Calculated properties

crystal & space group & experiment & method & result \\
\hline
Ba2Ca2Sb2O & I4/mmm, tetragonal & - & r²SCAN & density 4.779 g cm⁻³; mean nearest-neighbor separation 2.836 Å; length of lattice vector a 4.904 Å; lattice constant c 17.75 Å; ⟨dNN⟩ (Sb site, 9-fold coordination) 3.460 Å \\
Ir3Zn & P-6m2, hexagonal & - & r²SCAN & density 18.99 g cm⁻³; mean nearest-neighbor separation 2.669 Å; length of lattice vector a 2.731 Å; lattice constant c 8.690 Å; ⟨dNN⟩ (Ir site, 12-fold coordination) 2.713 Å \\
Ca4CuZn & P4/mmm, tetragonal & - & r²SCAN & density 2.728 g cm⁻³; mean nearest-neighbor separation 3.116 Å; length of lattice vector a 3.638 Å; lattice constant c 13.30 Å; ⟨dNN⟩ (Cu site, 8-fold coordination) 3.088 Å \\
alpha-AlF3 & - & density 3.1 g/cm³ (trigonal), a = 4.93 Å & r²SCAN & density 3.260 g cm⁻³; mean nearest-neighbor separation 1.801 Å; length of lattice vector a 4.874 Å; lattice constant c 12.48 Å; mean F–neighbor distance (2 nearest neighbors) 1.801 Å \\
Cs2TaOI4Br & I4mm, tetragonal & - & r²SCAN & density 4.652 g cm⁻³; mean nearest-neighbor separation 2.843 Å; length of lattice vector a 8.079 Å; lattice constant c 11.49 Å; mean radius of the first coordination shell around the iodine site 2.814 Å \\
HfTiO4 & P2/c & HfTiO4 (Pbcn): density 7.21 g/cm³ & r²SCAN & density 6.328 g cm⁻³; mean nearest-neighbor separation 1.948 Å; length of lattice vector a 5.475 Å; b-axis lattice constant 5.488 Å; lattice constant c 5.749 Å; lattice parameter β (conventional cell) 118.1 degrees \\
AgBiO2 & C2/m & - & HSE & density 7.586 g cm⁻³; mean nearest-neighbor separation 2.074 Å; length of lattice vector a 12.57 Å; b-axis lattice constant 3.533 Å; lattice constant c 6.936 Å; lattice parameter β (conventional cell) 97.63 degrees \\
Au6SnSb & Fm-3m, cubic & - & r²SCAN & density 15.32 g cm⁻³; mean nearest-neighbor separation 3.009 Å; length of lattice vector a 8.511 Å; ⟨dNN⟩ (Au site, 12-fold coordination) 3.009 Å \\
Hf3TiRh4Sb4 & P-43m, cubic & - & HSE & density 10.29 g cm⁻³; mean nearest-neighbor separation 2.676 Å; length of lattice vector a 6.208 Å; ⟨dNN⟩ (Sb site, 4-fold coordination) 2.688 Å \\
Pb3Si4Ge7 & R3m & - & r²SCAN & density 5.782 g cm⁻³; mean nearest-neighbor separation 2.484 Å; length of lattice vector a 4.137 Å; lattice constant c 72.22 Å; ⟨dNN⟩ (Pb site, 4-fold coordination) 2.661 Å \\
ordered InP0.4As0.6 & I-4m2, tetragonal & - & r²SCAN & density 5.224 g cm⁻³; mean nearest-neighbor separation 2.604 Å; length of lattice vector a 4.265 Å; lattice constant c 30.09 Å; ⟨dNN⟩ (In site, 4-fold coordination) 2.610 Å \\
CsLiTeBr6 & P312, trigonal & - & r²SCAN & density 3.491 g cm⁻³; mean nearest-neighbor separation 2.830 Å; length of lattice vector a 7.041 Å; lattice constant c 8.274 Å; mean Br–neighbor distance (2 nearest neighbors) 2.736 Å \\
YLuZr & P3m1, trigonal & - & GGA-PBEsol & density 7.465 g cm⁻³; mean nearest-neighbor separation 3.232 Å; length of lattice vector a 3.331 Å; lattice constant c 8.220 Å; ⟨dNN⟩ (Lu site, 12-fold coordination) 3.358 Å \\
ordered Mg0.5Cd0.5Se & R3m, rhombohedral & - & r²SCAN & density 4.441 g cm⁻³; mean nearest-neighbor separation 2.596 Å; length of lattice vector a 4.274 Å; lattice constant c 20.89 Å; ⟨dNN⟩ (Cd site, 4-fold coordination) 2.646 Å \\
Cu2SnO2 & C2/c, monoclinic & - & r²SCAN & density 6.674 g cm⁻³; mean nearest-neighbor separation 1.922 Å; length of lattice vector a 8.007 Å; b-axis lattice constant 8.152 Å; lattice constant c 5.730 Å; lattice parameter β (conventional cell) 132.3 degrees \\
Sc3Ag2Ir & P-3m1, trigonal & - & GGA-PBEsol & density 8.281 g cm⁻³; mean nearest-neighbor separation 2.831 Å; length of lattice vector a 4.666 Å; lattice constant c 5.773 Å; mean Ir–neighbor distance (8 nearest neighbors) 2.840 Å; mean Ag–neighbor distance (8 nearest neighbors) 2.883 Å \\